We ran hybrid DFT (HSE06) on monoclinic AlCl6V [C2/c] and found that its largest unsigned sphere-projected magnetic moment among vanadium sites is 1.74 Bohr magnetons.

When MnGeF6 [R-3] is calculated with hybrid DFT (HSE06), the largest unsigned sphere-projected magnetic moment among manganese sites is 4.30 Bohr magnetons.